Simulation summary

Sn2Ge3C (P3m1) by MACE-MPA-0 (machine-learned potential) → C44 21.30 GPa, Hill-averaged Poisson ratio 0.336, empirically predicted hardness HV 3.451 GPa, polycrystalline longitudinal elastic wave velocity vl 4.023 km/s, transverse wave speed cT in a polycrystalline solid 2.002 km/s, Debye temperature from elastic constants 236.3 K
24R-carborundum, point defect F_C (site 1 of 8), 12.5% F doping by optB88-vdW → computed energy separation between the highest filled and lowest empty states 0.000 eV
Na3Sr3As2Sb (P-62m) by DD-RSH-CAM → computed bandgap 1.41 eV
Hf2RuAl3 (R-3m), neutral point defect Al_Ru, 24-atom cell, μi = μi(pure element) by PET-OMat-S (machine-learned potential) → formation energy E_f 0.65 eV
Ti4Mo (P21/m), (010) facet, thickness t = 4.4 Å by r2SCAN → specific surface energy 1.90 J/m²
YAl2InN4 (P2/m) by HSE06 → average volume per atom 10.8 Å³/atom
SrCuBiSe3 (P21/m) by r²SCAN+SOC → conduction-band effective mass 0.34 mₑ
In3AlAs2Sb2 (P1), neutral point defect V_Al, 32-atom cell, μi = μi(pure element) by HSE06 (remark: doubtful: it includes the strain energy of another functional's geometry) → formation energy E_f 3.93 eV